Computed values

Calculations on ruthenium replacing niobium (Ru<sub>Nb</sub>) (5-fold site) in Ba<sub>2</sub>Nb<sub>5</sub>O<sub>9</sub> [P4/mmm, tetragonal] (substitution level 1/10) with GGA-PBEsol yield a D(E) averaged from about 0.4 eV below to about 0.4 eV above E<sub>F</sub> of 0.230 states/eV per atom. With GGA-PBEsol, we obtain for FePt<sub>2</sub> [I4/mmm, tetragonal] a net magnetization of 1.19 μB per atom. With GGA-PBEsol, we obtain for KMgSbCl<sub>6</sub> [P312, trigonal] an incompressibility of 16 GPa. Calculations on Cl substituting for I (next to 3 Mg) in Mg2VI6 [P-1] (1 in 24) with r²SCAN+D3(BJ) yield a net spin magnetic moment per cell of 12 Bohr magnetons and a largest atomic spin magnetic moment of 2.789 Bohr magnetons. With r2SCAN meta-GGA, we obtain for a neutral hydrogen-site vacancy (V<sub>H</sub>) in SrH<sub>4</sub>O<sub>2</sub>I<sub>2</sub> [C2/m, monoclinic] (27-atom simulation cell, with respect to the elemental phases) a formation enthalpy of 2.73 eV. With r²SCAN-L, we obtain for NiO (nickel oxide) [P4<sub>2</sub>/mmc, tetragonal] a D(E) averaged from about 0.4 eV below to about 0.4 eV above E<sub>F</sub> of 0.427 states/eV per atom. Calculations on Ba<sub>2</sub>SrIn [P4/mmm, tetragonal] with PET-MAD-S 1.6 (machine-learned potential) yield an incompressibility of 13 GPa. With rMS-RPBEl, we obtain for the neutral oxygen self-interstitial (O<sub>i</sub>) in Ti<sub>3</sub>GeO<sub>8</sub> [P2, monoclinic] (24-atom simulation cell, with respect to the elemental phases) (remark: doubtful: it includes the strain energy of another functional's geometry) a formation enthalpy of 2.86 eV.